DFT results

- monoclinic Ba5LaO6 (C2/m, no. 12), (1 0 -1) surface plane, O-terminated, with Ba5LaO4 beneath: r²SCAN outer atoms move out from slab middle (O) -0.36 Å
- chalcopyrite As2BeSi (I-42d, no. 122), (1 1 0) surface plane, As2BeSi-terminated, with As2BeSi beneath: r²SCAN outer atoms move out from slab middle (Be) -0.43 Å, outer atoms move out from slab middle (Si) -0.42 Å